First-principles data

| Crystal | Space group | Case | Theory | Remark | Isotropic ¹³C hyperfine coupling a [MHz] | Axial ¹³C hyperfine coupling b (A∥ = a + 2b) [MHz] |
|---|---|---|---|---|---|---|
| 3C-SiC | F-43m | C on Si's site next to O on C's site, 3C polytype, charge +1, spin 1/2, about C3v symmetry, nucleus: C with 4 Si at 1.88 to 1.89 Å, 5.13 Å from the atom with the most spin | r²SCAN on HSE06 geometries | in a test radical the isotropic part was over 25% off the all-electron value | 8.71 | 0.12 |